Calculated properties

the reaction Ru(dmpd)2* + H* → Ru(dmpd)* + Hdmpd* on Ru(10-11), Hdmpd: 2,4-dimethyl-1,3-pentadiene, dmpd: 2,4-dimethylpentadienyl; optB88-vdW//rev-vdW-DF2 (remark: the same calculation in rev-vdW-DF2 missed its lab check; the path may rise further; only an estimate, as no saddle converged); barrier height from the separately adsorbed reactants 1.28 eV